First-principles data

DFT (PBEsol) gives the (100) face of Co₂PtNi (space group No. 139) (5.4 Å film) an electronic density of states near the Fermi level (within about 0.2 eV) of 1.613 states/eV per atom, a spin polarization P close to the Fermi level of -76.79 % and a maximum atom-resolved spin moment of 1.995 Bohr magnetons.
vdW-DF-cx predicts that the (110) face of Sr₃MgIn₂ (space group No. 123) (11.5 Å film) (remark: doubtful) has an electronic density of states near the Fermi level (within about 0.2 eV) of 0.721 states/eV per atom.
DFT (r2SCAN) predicts that MoCr (space group No. 221) has an electronic density of states near the Fermi level (within about 0.2 eV) of 0.546 states/eV per atom and a ⟨vF⟩ of 5.093 10⁵ m/s.
vdW-DF3-opt1 gives the (110) surface of Zr4Al (space group I4/m) (14.9 Å film) an electronic density of states near the Fermi level (within about 0.2 eV) of 1.413 states/eV per atom.
r²SCAN+SOC predicts that the (100) surface of Au4Cu3 (space group I4/mmm) (7.3 Å film) has an electronic density of states near the Fermi level (within about 0.2 eV) of 0.301 states/eV per atom.
HISS+SOC predicts that a 2D sheet of V₃Te₂ (space group No. 139) (1 layer) has an electronic density of states near the Fermi level (within about 0.2 eV) of 0.377 states/eV per atom.
mBEEF gives the (0001) face of Sc₄IrNi₂ (space group No. 166) (7.2 Å film) an electronic density of states near the Fermi level (within about 0.2 eV) of 0.632 states/eV per atom.
hybrid DFT (HSE06) predicts that the (101) surface of Pd5Ni (space group P4/mmm) (7.9 Å film) has an electronic density of states near the Fermi level (within about 0.2 eV) of 0.394 states/eV per atom, a spin polarization P close to the Fermi level of -48.82 % and a maximum atom-resolved spin moment of 1.485 Bohr magnetons.
hybrid DFT (HSE06) predicts that the (11-20) surface of Hf4SnC2Se (space group P-6m2) (6.7 Å film) has an electronic density of states near the Fermi level (within about 0.2 eV) of 0.363 states/eV per atom.
DFT (r2SCAN) predicts that Hf₂NiP (space group No. 11) has an electronic density of states near the Fermi level (within about 0.2 eV) of 0.538 states/eV per atom.
DFT-LDA gives Mg6Y2Zr (space group P6/mmm) an electronic density of states near the Fermi level (within about 0.2 eV) of 0.966 states/eV per atom.
vdW-DF3-opt2 predicts that the (101) face of Sc₃RhAu₂ (space group No. 123) (9.4 Å film) (remark: doubtful) has an electronic density of states near the Fermi level (within about 0.2 eV) of 0.904 states/eV per atom.
r²SCAN+rVV10 gives the (100) face of TaRhNiZn (space group No. 119) (3.9 Å film) an electronic density of states near the Fermi level (within about 0.2 eV) of 0.562 states/eV per atom.
DFT (r2SCAN) gives CaPt₂GaSn (space group No. 129) an electronic density of states near the Fermi level (within about 0.2 eV) of 0.531 states/eV per atom.
DFT (PBEsol) gives Ti₃W₄ (space group No. 166) an electronic density of states near the Fermi level (within about 0.2 eV) of 1.108 states/eV per atom, an arithmetic mean of the Voigt and Reuss shear moduli of 82.21 GPa, a polycrystalline Young's modulus (Hill) of 219.4 GPa, a second-order elastic constant C11 of 334.8 GPa, a second-order elastic constant C12 of 164.2 GPa and a second-order elastic constant C13 of 169.5 GPa.
DFT (PBEsol) predicts that YScSe₂ (space group No. 160) has an electronic density of states near the Fermi level (within about 0.2 eV) of 0.332 states/eV per atom, a ⟨vF⟩ of 3.008 10⁵ m/s, an arithmetic mean of the Voigt and Reuss shear moduli of 50.10 GPa, a polycrystalline Young's modulus (Hill) of 126.2 GPa, a second-order elastic constant C11 of 138.9 GPa and a second-order elastic constant C12 of 48.85 GPa.